First-principles data

a (0 0 1)-oriented Cr2GaRbO8 surface (C2/m, No. 12) (a half-occupied layer of Rb termination above O, from the bulk band edges) was studied in r²SCAN, where its E_vac − E_CBM equals 2.94 eV.